Simulation summary

1. RbKHgCl4 (space group P21/m): DFT-r2SCAN r2SCAN gap without the coupling 3.26 eV
2. NaLiNb2Se4 (space group P-3m1): DFT-r2SCAN r2SCAN gap without the coupling 0.69 eV
3. Sr3In2O5F2 (space group I4/mmm): DFT-r2SCAN r2SCAN gap without the coupling 2.39 eV
4. Ra3Y2O5Cl2 (space group I4/mmm): DFT-r2SCAN r2SCAN gap without the coupling 4.46 eV
5. KLiZrO3 (space group Cmcm): DFT-r2SCAN r2SCAN gap without the coupling 4.19 eV
6. C6H7N3O (space group C2/c): DFT-r2SCAN r2SCAN gap without the coupling 2.72 eV
7. Fr3ZnH5 (space group I4/mcm): DFT-r2SCAN r2SCAN gap without the coupling 2.85 eV
8. BiScGeO5 (space group C2/c): DFT-r2SCAN r2SCAN gap without the coupling 3.00 eV
9. Rb2PdTe3O12 (space group R-3m): DFT-r2SCAN r2SCAN gap without the coupling 1.67 eV
10. NaLiHfF6 (space group P-31c): DFT-r2SCAN r2SCAN gap without the coupling 8.45 eV
11. Cs2Rb3Cl5 (space group C2/m): DFT-r2SCAN r2SCAN gap without the coupling 5.24 eV
12. Li2BiIO6 (space group R-3): DFT-r2SCAN r2SCAN gap without the coupling 2.43 eV
13. parahopeite (Zn3(PO4)2·4H2O): DFT-r2SCAN r2SCAN gap without the coupling 4.70 eV
14. W2MoSe2S4 (space group P3m1): DFT-r2SCAN r2SCAN gap without the coupling 0.73 eV
15. BiSe2 (space group P1): DFT-r2SCAN r2SCAN gap without the coupling 1.09 eV
16. LiAgMgCl4 (space group Imma): DFT-r2SCAN r2SCAN gap without the coupling 3.86 eV
17. Rb4H3Cl (space group Cmmm): DFT-r2SCAN r2SCAN gap without the coupling 3.66 eV
18. C6H6NNaO3S (space group P2_1/c): DFT-r2SCAN r2SCAN gap without the coupling 3.39 eV
19. C8H15AlN4O8P2 (space group P-1): DFT-r2SCAN r2SCAN gap without the coupling 4.86 eV
20. I-AuBr (space group I4_1/amd): DFT-r2SCAN r2SCAN gap without the coupling 2.06 eV
21. BaYBO4 (space group P21/m): DFT-r2SCAN r2SCAN gap without the coupling 5.16 eV
22. KLi2SbS4 (space group I-42m): DFT-r2SCAN r2SCAN gap without the coupling 2.57 eV
23. NaTl2F7 (space group R-3m): DFT-r2SCAN r2SCAN gap without the coupling 2.43 eV
24. TlSb(SO4)2 (space group P-3): DFT-r2SCAN r2SCAN gap without the coupling 4.42 eV